Task: estimate the DFT-r2SCAN result for a Zn atom (with a share of the trapped electrons; neighbours O at 1.99, 2.02, 2.04 and 2.19 Å; nearest metal In at 2.73 Å; 2.15 Å from the defect) at an O vacancy (charge 0; the missing O was bonded to 2 In, 1 Ga and 1 Zn; nearest metals In at 2.1 Å, Zn at 2.2 Å, In at 2.3 Å, Ga at 2.4 Å and Zn at 3.3 Å) in amorphous InGaZnO4 (remark: such values missed their lab check; a learned potential made the glass).
Answer: ⁶⁷Zn quadrupole coupling constant (C_Q) 8.9 MHz and asymmetry parameter η of the electric field gradient tensor 0.32